When cyclo[C(CCH3)CHCH(O)CHCH]* → cyclo[C(CCH2)CHCH(O)CHCH]* + H* on Ru(10-11) is calculated with rev-vdW-DF2 (remark: not checked against measurements), the reaction energy with each species adsorbed separately is -0.34 eV.
We ran B2GP-PLYP-D3(BJ)//ωB97X-D3(BJ) on gaseous As(NH2) (name: amidoarsenic) (remark: the singlet is spin-contaminated, so the true gap may differ much; a ground state's spin is unsure) and found that its electronic energy of the singlet state with respect to the triplet state is 0.13 eV.
We ran PBEsol + Landauer transport on Mo at the Σ5 (310)[001] symmetric tilt grain boundary in fcc Cu (substituting for Cu, 2.47 solute atoms per nm²) (remark: the same calculation in r2SCAN missed its lab check on pure metals' clean boundaries; what a magnetic solute adds depends strongly on the functional; the functionals differ on the solute's moment; may not be converged; its magnetic state is unsure) and found that its impurity-induced excess boundary resistance (resistance × area) is 0.496 fΩ m², its AR is 0.647 fΩ m², its mean probability of electron backscattering at the interface is 42.6 % and its Landauer conductance per unit cross-sectional area is 0.6586 ×10¹⁵ S/m².
We ran r2SCAN ΔSCF on r2SCAN+rVV10 geometries on dimerized Si(100) (2×1) with a monolayer of H, one on each dimer atom and found that its Si 2p3/2 binding energy (interior line, about 4 Å deep, referenced to the vacuum level, calibrated to one measured line) is 103.85 eV.